Crystal, Space group, Functional, Remark, Formation energy [eV per atom]
WMoSe3Te, P3m1, HSE06+D3(BJ), -, -0.6
TiNiZnIn, F-43m, HSE06, -, -0.2
ordered Mg0.4Zn0.6S0.4Se0.6, "R3m, #160", r²SCAN, -, -1.1
ordered Sc2As0.5Sb0.5Bi, "P2/m, #10", rev-vdW-DF2, doubtful: it includes the strain energy of another functional's geometry, -0.9
Ti5ZrC6, "P-3m1, #164", HSE06, doubtful: it includes the strain energy of another functional's geometry, -1.0
La10CuAu, I4/mmm, PBEsol, -, -0.1
SnPd2Ag, "P4mm, #99", PET-OMat-S (machine-learned potential), -, -0.2
KBrF2, "P6_3/mmc, #194", LDA, doubtful: it includes the strain energy of another functional's geometry, -2.0